Simulation summary

HSE06 predicts that the (011) surface of NaNb3O8 (Ibam) (ending in O over O and 2 O, from the bulk band edges) has a CBM depth below vacuum of 4.7 eV.
r²SCAN gives a P–P defect pair (P_Si–P_Si) in low quartz (silica) a binding energy Eb (> 0 is attractive) for (P_Si–P_Si)^•• from P_Si^• + P_Si^• of -1.31 eV.
r²SCAN gives a (1 0 1)-oriented surface of Li2 Sr3 (P4_2/mnm, #136) (Sr termination above Li) a Δz of surface Sr (positive away from the slab center) of -0.19 Å.
HSE06 gives N on O's site in theta-Al2O3 (C2/m) (site 4i at 0.5 0 0.76) a donor level (+/0) below Ec of 5.29 eV, an acceptor level (0/−) above Ev of 3.30 eV and an acceptor level (0/−) below Ec of 3.28 eV.
r²SCAN predicts that a (1 0 0)-oriented surface of Ir2 Y5 (C2/c, #15) (Y termination above Ir) has a γ_surf of 1.1 J/m².
HSE06 gives Y on Hf's site next to a vacancy of O in HfO2 (Pca21) a metastable double acceptor level (−/2−) above Ev of 5.57 eV, a metastable double acceptor level (−/2−) below Ec of 0.52 eV, a metastable triple acceptor level (2−/3−) above Ev of 5.38 eV and a metastable triple acceptor level (2−/3−) below Ec of 0.70 eV.
r²SCAN predicts that a (1 0 1)-oriented surface of B2 Ge2 O8 Sr1 (Pnma, #62) (2 O termination above Sr) has a position of filled surface states above the valence band edge of 0.58 eV and a direction-averaged surface stress (tensile positive) of -0.2 N/m.
r2SCAN with HSE06 band edges gives a substitutional Ga impurity at the Si site (Ga_Si) in B12 Mg1 Si2 (Pnma, #62) (on the 4c site with fractional coordinates (0.08, 0.25, 0.87)) a 0–0 transition energy for electron capture starting from charge state 0 of 1.47 eV, a relaxation energy for electron capture in charge state 0 of 0.33 eV, an average phonon energy for electron capture in charge state 0 of 69 meV, a lower bound on the Huang–Rhys factor S for electron capture in charge state 0 of 4.7, a classical CC-diagram barrier to nonradiative electron trapping by a defect of charge 0 of 0.99 eV and a peak photon energy emitted if electron capture by the 0 charge state is radiative of 1.14 eV.
HSE06 predicts that interstitial K diffusion in rock-salt magnesium oxide (q = +1) (remark: The lowest form's or the saddle's largest moves, in the smaller cell and then in HSE06, add up to over 0.8 Å, so HSE06's value is less sure; this method missed its lab check) has a three-dimensional diffusion barrier of 1.26 eV.
r2SCAN with HSE06 band edges gives F on S's site in Ir2S3 (Pbcn) (site 4c at 0 0.55 0.25, in the growth that favours it most) (remark: further charges may be stable) a formation energy with the Fermi level at midgap of 1.04 eV.
HSE06 predicts that the As interstitial (As_i) in tungstenite (tungsten disulfide) (P6_3/mmc, #194) has a double donor level (2+/+) below Ec of 1.34 eV and a transition level (+/−) below Ec of 1.04 eV.
HSE06 predicts that a Sn–Sc defect pair (Sn_Ga–Sc_Ga) in wurtzite gallium nitride has a total magnetization for charge state q = +1 of 0 μB.
HSE06 predicts that a (1 0 0)-oriented surface of Se4 Sn1 Y2 (C2/m, #12) (half a plane of Sn termination above Se, from the bulk band edges) has an E_vac − E_VBM of 4.7 eV.
HSE06 gives a (1 1 0)-oriented surface of Mo1 Na1 O5 Sb1 (P2_1/c, #14) (O termination above O, O, Mo and MoSbO, from the bulk band edges) a CBM depth below vacuum of 4.0 eV.
HSE06 predicts that a substitutional Ta impurity at the La site (Ta_La) in hexagonal lanthanum oxide (remark: further charges may be stable) has a transition level (2+/0) above Ev of 4.28 eV, a transition level (2+/0) below Ec of 1.00 eV, a transition level (0/2−) above Ev of 4.71 eV, a transition level (0/2−) below Ec of 0.57 eV, a triple acceptor level (2−/3−) above Ev of 4.76 eV and a triple acceptor level (2−/3−) below Ec of 0.52 eV.
r²SCAN gives a (0 1 1)-oriented surface of Cu1 Ni3 Y4 (Pmm2, #25) (Y termination above Cu and, on the other side, Y termination above Ni, Ni, Y and Y) an average surface energy of 1.49 J/m² and a mean tensile surface stress averaged over in-plane directions of 0.3 N/m.